1. Al5 Ir1 Ni3 Ru1 in P-1, P-1-type order, 33% pairs of dissimilar atoms: PET-OMat-S (machine-learned potential) ΔE_f -0.6 eV atom⁻¹
2. In1 N2 Y3 in P63/mmc, pressurized to 4 GPa: r²SCAN volumetric change -3.389 %
3. Co3 Pd5 in P4/mmm: HSE magnetic moment per atom 1.0 Bohr magnetons per atom
4. C4 Ge3 Si5 Sn2 in R3m, pressurized to 1.5 GPa: GFN1-xTB (tight binding) DOS near E_F (about ±0.4 eV) 0.236 states/eV per atom
5. SrBiFeNbO6 in R3, -0.75% biaxial strain in the (0001) plane: r²SCAN magnetic moment per atom 0.4 Bohr magnetons per atom
6. Cd5 S2 Se1 Te2 in I4mm, pressurized to 2 GPa: HSE03 calculated band gap E_g 0.0 eV
7. As2 Co2 Ti1 in P-3m1, uniaxial strain ε = +1% along [1-100]: GGA-PBEsol cell volume per atom 14 Å³/atom
8. ordered Mg0.5Zn0.5Se in P3m1, uniaxially strained by +4.5% along [0001], zero transverse strain: HSE06@PBE calculated direct band gap 2.370 eV
9. Cs2 I5 Sc1 in P4/mmm: DSH calculated direct band gap 4.721 eV
10. Co1 Ta5 W4 in P4/mmm: PET-OMat-S (machine-learned potential) elastic constant C44 57.94 GPa, Voigt-Reuss-Hill Poisson ratio ν_VRH 0.366, longitudinal sound velocity v_l (polycrystalline) 4.328 km s⁻¹, polycrystalline transverse sound velocity 1.988 km s⁻¹, Debye temperature from elastic wave velocities 261.5 K
11. Mo3 Se2 Te6 Zr1 in P3m1: revTPSS DOS near E_F (about ±0.4 eV) 0.291 states/eV per atom
12. Ag3 Pt1 in Pm-3m: r²SCAN cell volume per atom 17 Å³/atom
13. Cd1 F6 Zr1 in R-3: r²SCAN (remark: doubtful: the cell is unstable against strain in DFT) elastic constant C44 22.90 GPa, Voigt-Reuss-Hill Poisson ratio ν_VRH -0.103, longitudinal sound velocity v_l (polycrystalline) 2.264 km s⁻¹, polycrystalline transverse sound velocity 1.674 km s⁻¹, Debye temperature from elastic wave velocities 208.7 K
14. C2 N2 Nb1 Ti3 in R3m: GFN1-xTB (tight binding) cell volume per atom 9 Å³/atom
15. Ir1 Rh8 Ru1 V2 in C2/m: r²SCAN a 7.572 angstrom, lattice parameter b 7.583 angstrom, length of lattice vector c 5.985 angstrom, ρ_calc 12.41 g cm⁻³, nearest-neighbor distance averaged over all atoms 2.636 angstrom, ∠(a, c) of the conventional cell 108.4 deg
16. Mg2Pt2ZnIn in P-4m2: WC (remark: doubtful: it includes the strain energy of another functional's geometry) ΔE_f -0.5 eV atom⁻¹